Computed values

According to r2SCAN on r2SCAN+rVV10 geometries, a surface Zn atom (bonded to 2 S, and to 2 Cl of the adsorbate; 0.3 Å below the adsorbate-free surface's top heavy atom) beside reacted SiCl4 (split into Cl3Si (on S and Zn) and Cl (on Zn)) on bare zinc-blende ZnS(110) (coverage 0.82 per nm²) (remark: other products may be lower) has an initial-state Bader charge of Zn (no core hole) of 1.01 e and a QTAIM charge of Zn in the presence of the core hole, including the hole's charge of 1.50 e.
At the r2SCAN meta-GGA level, Zn on Ru's site in RuSi [Pm-3m] shows a Bader charge on Zn of 0.31 e, a μ(Zn) of 0 μ_B, a relaxation volume of 2.6 Å³, a minimum Zn-Si distance of 2.56 Å and a minimum Zn-Ru distance of 2.90 Å.
According to r2SCAN on r2SCAN+rVV10 geometries, a surface Zn atom (bonded to 2 F and 2 O, and to Cl of the adsorbate; 1.3 Å below the adsorbate-free surface's top heavy atom) beside reacted TiCl4 (split into Cl3Ti (on F, O and Zn) and Cl (on Zn)) on wurtzite ZnO(10-10) bearing 11.9 F per nm² after fluorination (0.75 nm⁻² coverage) (remark: the surface is metastable, as it has a lower form; other products may be lower) has an initial-state Bader charge of Zn (no core hole) of 1.38 e and a QTAIM charge of Zn in the presence of the core hole, including the hole's charge of 1.96 e.
At the r2SCAN meta-GGA level, Zn_Ta in a-Ta40W35Si25 (site-averaged) (remark: a learned potential made the glass) shows a Bader charge of Zn of -0.01 e, a Zn Bader volume of 12.8 Å³, a Zn magmom of 0 μ_B and a d_min(Zn–X), X = any neighbouring atom of 2.49 Å.
According to r2SCAN meta-GGA, a Zn substitutional on Os in cubic Os-Al compound OsAl [Pm-3m] has a Bader charge on Zn of -0.33 e, a μ(Zn) of 0 μ_B, a relaxation volume of 1.7 Å³, a minimum Zn-Al distance of 2.68 Å and a minimum Zn-Os distance of 2.97 Å.
At the r2SCAN meta-GGA level, a defect pair of a Zn substitutional on Al and a Zr substitutional on Al in alpha-Al2O3 (charge 0, atom: Zn with 6 O at 1.91 to 2.30 Å, part of the defect) shows a ground-state partial charge on zinc from Bader analysis of 1.33 e.
At the r2SCAN meta-GGA level, Zn_W in a-W50Si20N30 (site-averaged) (remark: a learned potential made the glass) shows a Bader charge of Zn of 0.59 e, a Zn Bader volume of 11.3 Å³, a Zn magmom of 0 μ_B and a d_min(Zn–X), X = any neighbouring atom of 2.00 Å.
At the r2SCAN meta-GGA level, amorphous Ta50N32O18 with one added Zn atom (inserted into the largest voids, then relaxed, average over sites) (remark: a learned potential made the glass) shows an atoms-in-molecules (AIM) charge on Zn at the saddle of the easiest diffusion jump of 0.65 e, a Bader volume of Zn at the saddle point of the lowest-barrier hop of 13.1 Å³, a magnetic moment of Zn at the saddle point of the lowest-barrier hop of 0 μ_B and a closest-atom distance from Zn at the transition state of the lowest-barrier diffusion hop of 2.00 Å.